Computed values

defective WZ Ga₀.₇₅Sc₀.₂₅N ([V_cation] = 4.17% of cation sites, [V_N] = 4.17% of N sites, mutually compensating), stress-free, Ga₃₄Sc₁₂N₄₆ SQS supercell, one configuration by PBEsol => a lattice parameter 3.244 angstrom, c-axis length 5.220 angstrom